First-principles data

| formula | space group | functional | result |
|---|---|---|---|
| Ca2Ru | Fm-3m, no. 225 | DFT-PBEsol | heat of formation 0.49 eV per atom |
| LaPtZnAl2 | I4mm, no. 107 | DFT-HSE06 | volume per atom 20.0 Å3/atom |